DFT results

Within r2SCAN+rVV10, hexagonal antiperovskite Ba<sub>3</sub>SbN is found to have a density of 5.59 g/cm³, an energy above competing phases of -148 meV/atom and a cohesive energy of 3.99 eV/atom.
Mn2FeTaO6 (R3) was studied in r2SCAN+U, where its density equals 6.59 g/cm³.
CuYTe<sub>2</sub> (P3m1) was studied in r2SCAN+rVV10, where its density equals 6.08 g/cm³, its energy above competing phases equals 30 meV/atom and its cohesive energy equals 4.40 eV/atom.
AcRuSn2 (P21/m) was studied in r2SCAN meta-GGA, where its density equals 8.84 g/cm³, its energy above competing phases equals 16 meV/atom, its cohesive energy equals 4.61 eV/atom and its states at Fermi level equals 0.48 per eV per atom.
BOCl (Pca21) was studied in r2SCAN+D4, where its density equals 2.73 g/cm³ and its energy above competing phases equals 91 meV/atom.
BaPt (Cmcm) was studied in r2SCAN+rVV10, where its density equals 9.56 g/cm³, its energy above competing phases equals 44 meV/atom, its cohesive energy equals 4.98 eV/atom and its states at Fermi level equals 0.09 per eV per atom.
Within vdW-DF-cx, LaGeI (R-3m) is found to have a density of 5.88 g/cm³, an energy above competing phases of 13 meV/atom and a states at Fermi level of 0.41 per eV per atom.
BeSbF<sub>5</sub> (P4/n) was studied in r2SCAN+rVV10, where its density equals 3.65 g/cm³, its energy above competing phases equals 67 meV/atom and its cohesive energy equals 4.47 eV/atom.
Within r2SCAN meta-GGA, ThTa8Ru (P4/nmm) (no spin) is found to have a density of 15.56 g/cm³, a cohesive energy of 7.65 eV/atom and a states at Fermi level of 1.127 per eV per atom.
Within DFT-LDA, ordered BaCd<sub>0.8</sub>Zn<sub>1.2</sub>O<sub>3</sub> (C2/m) is found to have a density of 7.15 g/cm³.
Within r2SCAN meta-GGA, Ir<sub>3</sub>Te<sub>2</sub>Se<sub>6</sub> (R-3) is found to have a density of 9.11 g/cm³, an energy above competing phases of 42 meV/atom, a cohesive energy of 4.04 eV/atom and a states at Fermi level of 0.38 per eV per atom.
Pt<sub>2</sub>Ir<sub>2</sub>OsNi<sub>3</sub> (Pmm2) was studied in r2SCAN meta-GGA, where its density equals 17.90 g/cm³, its energy above competing phases equals 95 meV/atom, its cohesive energy equals 5.94 eV/atom and its states at Fermi level equals 0.97 per eV per atom.